- BaPt2Cd4 [P42/mnm, no. 136], structure optimized with r2SCAN: HSE06 hybrid DFT a-axis ρ₀λ figure of merit in the constant-mean-free-path approximation 21.6 ×10⁻¹⁶ Ω m², ρλ along the c axis at constant λ 13.0 ×10⁻¹⁶ Ω m², ρλ product (constant mean free path, from the direction-averaged conductivity) 17.7 ×10⁻¹⁶ Ω m²
- NiPdAs [P-62m, no. 189], structure optimized with r2SCAN: r2SCAN meta-GGA a-axis ρ₀λ figure of merit in the constant-mean-free-path approximation 13.2 ×10⁻¹⁶ Ω m², ρλ along the c axis at constant λ 11.8 ×10⁻¹⁶ Ω m², ρλ product (constant mean free path, from the direction-averaged conductivity) 12.7 ×10⁻¹⁶ Ω m²
- MgNi2P [Pnma], r2SCAN structure, axes c < b < a: LAK a-axis ρ₀λ figure of merit in the constant-mean-free-path approximation 41.8 ×10⁻¹⁶ Ω m², resistivity–mean free path product for transport along b, constant-λ approximation 22.8 ×10⁻¹⁶ Ω m², ρλ along the c axis at constant λ 19.1 ×10⁻¹⁶ Ω m², ρλ product (constant mean free path, from the direction-averaged conductivity) 25.0 ×10⁻¹⁶ Ω m²
- orthorhombic Ni2Si, relaxed using the r2SCAN functional, b the shortest axis and c the longest: LAK a-axis ρ₀λ figure of merit in the constant-mean-free-path approximation 10.8 ×10⁻¹⁶ Ω m², resistivity–mean free path product for transport along b, constant-λ approximation 11.8 ×10⁻¹⁶ Ω m², ρλ along the c axis at constant λ 12.5 ×10⁻¹⁶ Ω m², ρλ product (constant mean free path, from the direction-averaged conductivity) 11.7 ×10⁻¹⁶ Ω m²
- RbAg5Se3 [P4/nbm], r2SCAN structure: DFT (PBEsol) (remark: its Fermi surface is small, so slight doping could change this greatly) a-axis ρ₀λ figure of merit in the constant-mean-free-path approximation 119 ×10⁻¹⁶ Ω m², ρλ along the c axis at constant λ 453 ×10⁻¹⁶ Ω m², ρλ product (constant mean free path, from the direction-averaged conductivity) 158 ×10⁻¹⁶ Ω m²
- Pt2In3 [P-3m1, no. 164], structure optimized with r2SCAN: HSE06 hybrid DFT a-axis ρ₀λ figure of merit in the constant-mean-free-path approximation 15.5 ×10⁻¹⁶ Ω m², ρλ along the c axis at constant λ 28.2 ×10⁻¹⁶ Ω m², ρλ product (constant mean free path, from the direction-averaged conductivity) 18.2 ×10⁻¹⁶ Ω m²
- InP3 [R-3m, no. 166], structure optimized with r2SCAN: LAK (remark: its Fermi surface is small, so slight doping could change this greatly) a-axis ρ₀λ figure of merit in the constant-mean-free-path approximation 164 ×10⁻¹⁶ Ω m², ρλ along the c axis at constant λ 146 ×10⁻¹⁶ Ω m², ρλ product (constant mean free path, from the direction-averaged conductivity) 157 ×10⁻¹⁶ Ω m²
- Mg2Ni3P [R-3m, no. 166]: DFT (PBEsol) (remark: not checked against measurements) a-axis ρ₀λ figure of merit in the constant-mean-free-path approximation 16.2 ×10⁻¹⁶ Ω m², ρλ along the c axis at constant λ 5.94 ×10⁻¹⁶ Ω m², direction-averaged ρ₀λ product (constant mean free path approximation) 10.3 ×10⁻¹⁶ Ω m²
- Cu2TiAl [Fm-3m]: r2SCAN meta-GGA (remark: not checked against measurements) product of bulk resistivity and electron mean free path, ρ₀λ, for constant mean free path 11.5 ×10⁻¹⁶ Ω m²
- CrB-type CaSi [Cmcm]: r2SCAN meta-GGA (remark: not checked against measurements) a-axis ρ₀λ figure of merit in the constant-mean-free-path approximation 31.5 ×10⁻¹⁶ Ω m², resistivity–mean free path product for transport along b, constant-λ approximation 53.3 ×10⁻¹⁶ Ω m², ρλ along the c axis at constant λ 21.6 ×10⁻¹⁶ Ω m², direction-averaged ρ₀λ product (constant mean free path approximation) 31.0 ×10⁻¹⁶ Ω m²
- AuPb2 [I4/mcm, no. 140], structure optimized with r2SCAN: HSE06 hybrid DFT a-axis ρ₀λ figure of merit in the constant-mean-free-path approximation 14.2 ×10⁻¹⁶ Ω m², ρλ along the c axis at constant λ 17.2 ×10⁻¹⁶ Ω m², ρλ product (constant mean free path, from the direction-averaged conductivity) 15.1 ×10⁻¹⁶ Ω m²
- CsCl-type LiPd, structure optimized with r2SCAN: LAK product of bulk resistivity and electron mean free path, ρ₀λ, for constant mean free path 10.8 ×10⁻¹⁶ Ω m²